{"compound": "Y2FePt3Si4", "space_group": "C222, orthorhombic", "system": "In atom occupying a Si lattice site (InSi) (site 1 of 3), 1 in 12", "method": "r2SCAN+SOC", "remark": "doubtful: the average over energy may be far from the value at the Fermi level itself, and can even change the other way", "near-Fermi-level density of states (DOS, window half-width ≈ 0.4 eV) [states/eV per atom]": 0.395}
{"compound": "RbZnP", "space_group": "P-6m2", "system": "Ge substituting for P, 1 in 12", "method": "DFT (PBEsol)", "remark": "doubtful", "ΔE_sub [eV]": 1.6}
{"compound": "Pt3Ni4", "space_group": "R-3m, rhombohedral", "method": "PET-OMat-S (machine-learned potential)", "E_form [eV/atom]": 0.1}
{"compound": "ordered AgCl0.5Br0.5", "space_group": "Fmm2, orthorhombic", "system": "(010) surface, 17.7 Å film", "method": "WC", "CBM depth below vacuum [eV]": 4.4}
{"compound": "In5Al2Sb7", "space_group": "P1, triclinic", "system": "neutral In vacancy (VIn) (site 3 of 3), 42-atom cell", "method": "hybrid DFT (HSE06)", "remark": "doubtful: the k-mesh, or the interpolation on it, may be too coarse", "calculated largest eigenvalue gap in the neighborhood of the Fermi level [eV]": 0.672}
{"compound": "Ba2IrCuS4O2", "space_group": "C2/m, monoclinic", "method": "DFT (LDA)", "remark": "doubtful: it includes the strain energy of another functional's geometry", "E_form [eV/atom]": -1.4}
{"compound": "Ge2Si2C", "space_group": "Cm, monoclinic", "system": "(010) surface, 7.2 Å film", "method": "DFT (PBEsol)", "CBM depth below vacuum [eV]": 4.8}
{"compound": "ordered CdS0.25Se0.75", "space_group": "Pmn21, orthorhombic", "system": "Sb atom occupying a Se lattice site (SbSe) (site 1 of 2), 1 in 12", "method": "DFT (PBEsol)", "total spin moment ms of the cell [μB]": 0.925, "largest atomic spin magnetic moment [μB]": 0.233}
{"compound": "ScPd2Sn", "system": "(10-10) film, about 12 Å thick (on the ordered crystal's own axes), with Ag for the outermost Pd", "method": "DFT (PBEsol)", "average nearest-neighbor distance ⟨dNN⟩ [Å]": 2.694, "vertical height h between the lowest and highest atoms [Å]": 10.37, "minimum distance d_min from a substitution site to any atom in the rest of the slab [Å]": 2.730}
{"compound": "SrPt4P6", "space_group": "C2/c, monoclinic", "system": "La atom occupying a Sr lattice site (LaSr), 1 in 4", "method": "r2SCAN+D3(BJ)", "ΔE_sub [eV]": -0.3}
{"compound": "Ti2TaZn6", "space_group": "P6/mmm, hexagonal", "system": "neutral Ta-on-Zn antisite defect (TaZn), 27-atom cell, from the pure elements", "method": "hybrid DFT (HSE06)", "remark": "doubtful: it includes the strain energy of another functional's geometry", "defect formation enthalpy ΔHf [eV]": 1.6}
{"compound": "La4Cu4O4SSe3", "space_group": "P4mm, tetragonal", "system": "Lu atom occupying a La lattice site (LuLa) (site 3 of 3), 1 in 8", "method": "DFT (PBEsol)", "unit-cell parameter a [Å]": 5.625, "lattice parameter c [Å]": 8.555, "doped-site bond distance d_avg, averaged over the 4 nearest neighbours [Å]": 2.167, "change in cell volume per atom [%]": -1.274}
{"compound": "GaS", "space_group": "R-3m, rhombohedral", "system": "Ge atom occupying a Ga lattice site (GeGa), 1 in 14", "method": "r2SCAN+D3(BJ)", "ΔE_sub [eV]": 2.3}
{"compound": "InSb", "system": "(110) film, about 8 Å thick, with P for the outermost Sb", "method": "hybrid DFT (HSE06)", "remark": "doubtful: this k-mesh is coarse for a metal", "workfunction [eV]": 5.0}
{"compound": "SrAu4ZnIn", "space_group": "I-4m2, tetragonal", "method": "PET-OMAD-S (machine-learned potential)", "elastic constant C44 [GPa]": 18.18, "νH": 0.385, "isotropic aggregate VP [km s⁻¹]": 3.108, "transverse acoustic velocity vT in polycrystalline form [km s⁻¹]": 1.345, "ΘD (elastic) [K]": 167.7}
{"compound": "Hg5S2Te3", "space_group": "I-4m2", "system": "(100) surface, 6.7 Å film", "method": "DFT (PBEsol)", "remark": "doubtful: the cell's symmetry or starting geometry may have kept it from a lower structure", "ionization potential [eV]": 4.9}
{"compound": "Ba4InO", "space_group": "I41/a", "system": "(001) surface, 9.0 Å film", "method": "DFT (r2SCAN)", "near-Fermi-level density of states (DOS, window half-width ≈ 0.2 eV) [states/eV per atom]": 1.049}
{"compound": "Rh2NiAl", "space_group": "Fm-3m, cubic", "method": "DFT (PBEsol)", "unit-cell parameter a [Å]": 5.881}
{"compound": "Ir7Ga", "space_group": "Fm-3m", "system": "neutral Ir-on-Ga antisite, 32-atom cell, Ga-rich", "method": "hybrid DFT (HSE06)", "remark": "doubtful: it includes the strain energy of another functional's geometry", "defect formation enthalpy ΔHf [eV]": 1.1}
{"compound": "Ba2CdB2O6", "space_group": "C2/m, monoclinic", "system": "(100) surface, 12.7 Å film", "method": "r2SCAN+D3(BJ)+SOC", "ionization potential [eV]": 4.3}
{"compound": "LaIr2GeSi", "space_group": "I4mm", "system": "(100) surface, 8.3 Å film", "method": "vdW-DF3-opt2", "near-Fermi-level density of states (DOS, window half-width ≈ 0.2 eV) [states/eV per atom]": 0.463}
{"compound": "ScRh2CoC", "space_group": "P4/mmm, tetragonal", "system": "Pd atom occupying a Rh lattice site (PdRh), 1 in 12", "method": "hybrid DFT (HSE06)", "near-Fermi-level density of states (DOS, window half-width ≈ 0.4 eV) [states/eV per atom]": 0.232}
{"compound": "W5MoN6", "space_group": "P3m1, trigonal", "system": "Nb atom occupying a W lattice site (NbW) (site 5 of 5), 1 in 20", "method": "DFT (LDA)", "near-Fermi-level density of states (DOS, window half-width ≈ 0.4 eV) [states/eV per atom]": 0.666}
{"compound": "Ag2GeSiTe4", "space_group": "Fmm2, orthorhombic", "system": "In atom occupying a Ge lattice site (InGe), 1 in 4", "method": "MACE-MPA-0 (machine-learned potential)", "ΔE_sub [eV]": -0.8}